At the harmonic transition-state theory on r2SCAN+rVV10//rev-vdW-DF2 level, the elementary step CHC(C)O* + * → CC(C)O* + H* on Ru(10-15) (remark: the same calculation in rev-vdW-DF2 missed its lab check on barriers) shows a log10 of the forward rate constant in s⁻¹ (200 °C) of 7.3, a log10 of the forward rate constant in s⁻¹ (300 °C) of 8.4, a log10 of the forward rate constant in s⁻¹ (400 °C) of 9.2 and a log10 of the backward rate constant in s⁻¹ (300 °C, per site at unit coverages) of 7.0.